Computed values

BiTaSe$_4$ (space group #187), on the lattice of BiTaS4 by PBE+D3(BJ) -> electronic density of states near the Fermi level (within about 0.2 eV) 0.795 states/eV per atom